beta-Sn (I41/amd) was studied in DFT (PBEsol), where its density of states N(E) averaged over approximately E_F ± 0.2 eV equals 0.496 states/eV per atom and its average v_F equals 12.61 10⁵ m/s.

the CHf2Si(100) surface (Pmn2_1) (d_slab = 6.4 Å) was studied in r2SCAN meta-GGA, where its calculated electronic band gap equals 0.00 eV.

cotunnite-type H2Sr (Pnma) was studied in HSE06@PBE, where its calculated maximum gap around the Fermi energy equals 4.115 eV and its calculated highest occupied to lowest unoccupied eigenvalue gap equals 4.115 eV.

A nanosheet of Hf3S4Se4Zr (P3m1) (1 ML) was studied in PBE+D3(BJ), where its hole effective mass (harmonic mean over directions) equals 0.202 m_e.